Calculated properties

a (0001)-oriented trigonal Al2ErGe2 surface (space group P-3m1) was studied in RPBE, where its ΔE_N (RPBE) equals -0.11 eV.
Within DFT (r2SCAN), trigonal Hf2O (space group P-3m1) is found to have a calculated density of 13.57 g/cm^3, a cohesive energy E_c of 7.10 eV/atom and a D(E_F) of 0.22 per eV per atom.
a (110)-oriented Ti3P-type Ta3Si surface was studied in DFT (r2SCAN) (remark: on (110), nearest to Ta), where its r²SCAN barrier height ΔE‡ for dissociating adsorbed H2 equals 0.00 eV, its r2SCAN dissociative adsorption energy of H2 (adjacent fragments) equals -1.57 eV and its r2SCAN TS energy for H2 dissociation relative to the gas-phase molecule and clean surface equals -0.58 eV.
orthorhombic InMg2LiO4 (space group Cmmm) was studied in DFT (r2SCAN), where its V/N equals 10.0 Å³ per atom.
orthorhombic Sn2Pd3Ba5 (space group Cmcm) was studied in r2SCAN+rVV10, where its magnetic moment equals 0.00 μ_B/atom.
a (010)-oriented monoclinic AlMg2TeI5 surface (space group Cm) was studied in r2SCAN+rVV10, where its ionization potential equals 6.22 eV.
NiSi2 on Si, type B, Pt first, 1/3 Al in plane 2, doped to 3 × 10²⁰ cm⁻³ was studied in DFT-PBE, where its ideal work of adhesion equals 1.92 J/m2.
a (001)-oriented tetragonal NbHfSe surface (space group P4/nmm) was studied in r2SCAN+rVV10, where its specific surface energy equals 0.27 J/m2.
Within DFT (r2SCAN), trigonal Y2LiCI2 (space group P-3m1) is found to have an E_form of -1.03 eV/atom.
Within DFT (r2SCAN), rhombohedral Np2SbAs (space group R-3m) is found to have a maximum atomic magnetic moment μ_max of 3.72 μ_B, a μ_0M_s of 0.79 T, a magnitude of the spin polarization at the Fermi level of 28 % and an energy of the lowest non-ferromagnetic order relative to the ferromagnetic state of 32 meV per magnetic atom.
a (10-10)-oriented wurtzite ZnO surface was studied in learned potential, on a structure that it relaxed and DFT didn't, where its adsorption energy E_ads of OH (structure optimized and energy computed with a machine-learning interatomic potential) equals 2.03 eV.
a (100)-oriented orthorhombic PtIrGe surface (space group Pnma) was studied in DFT (r2SCAN), where its work function φ equals 5.09 eV.
Within DFT (r2SCAN), a neutral O vacancy (V_{O}) in cubic MgBiBa2O6 (space group Fm-3m) is found to have a change in net magnetic moment per vacancy of -2.1 μ_B.
a (10-13)-oriented hexagonal CuSrSi surface (space group P63/mmc) was studied in DFT (r2SCAN), where its specific surface energy equals 1.01 J/m2.
monoclinic CuLa2KTe4 (space group P2/m) (element: Cu, temperature: 600, vacancies: 0) was studied in PET-MAD corrected by r2SCAN, by classical dynamics (remark: an upper limit), where its log D_tr (or upper bound) for Cu in the ideal lattice from DFT-corrected MLIP MD at T = 600 K equals -6.34 cm²/s and its log₁₀ Cu-ion conductivity (or upper bound) of the defect-free crystal at 600 K from MD with a DFT-corrected potential equals -2.33 S/cm.
Within B3LYP-D3(BJ) saddle energies with OrbMol vibrations in transition-state theory, BMe2(SC(C)(C)C), 150 °C is found to have a log₁₀ of the selectivity S for oxide of 0.59.